At the ωB97M-V/SMD//B3LYP-D4 level, TS3 (In(OH)2(H2O)-SbH2 + HBr, In–Sb cleavage path, InSb cluster model, aq.) (3 further explicit waters, etchant at 1 mol/L, its parts already together, a path on which the metal first binds the new group; at this point: In-Sb breaks) shows a Wiberg bond order between the central In and the leaving Sb of 0.26, an IAO-derived charge of the indium center of 1.35 e and an IAO charge q(Sb) of the leaving atom of 0.44 e.